Calculated properties

BeCd5Te6 [P3m1]
functional: r²SCAN
formation energy: -0.49 eV/atom

Ni8Bi2P [Immm]
functional: r²SCAN
formation energy: -0.01 eV/atom

ZrScC4 [P6/mmm]
functional: RPA@r2SCAN
formation energy: 0.64 eV/atom

P3Se4 [R-3m]
functional: HSE06
remark: doubtful: it includes the strain energy of another functional's geometry
formation energy: 0.28 eV/atom

Ba4PTe2Br [I4/mmm]
functional: PET-OMAD-S+D3(BJ) (machine-learned potential)
formation energy: -1.67 eV/atom

Sr4Ag6AlGa [Fmm2]
functional: r²SCAN
formation energy: -0.29 eV/atom

HfZrTa4Mo2C6 [Pm]
functional: HSE06
formation energy: -0.59 eV/atom

Ti5Si [Cmmm]
functional: HSE06
formation energy: -0.28 eV/atom

Ca2NiCd3Ga4 [P-4m2]
functional: MACE-MPA-0 (machine-learned potential)
formation energy: -0.25 eV/atom

CaPt3CuB [P6/mmm]
functional: SevenNet-0 (machine-learned potential)
formation energy: -0.65 eV/atom

Nb5V2 [R-3m]
functional: PET-OMat-S (machine-learned potential)
formation energy: 0.05 eV/atom

Nb5Se3S [Cm]
functional: r²SCAN
formation energy: -0.86 eV/atom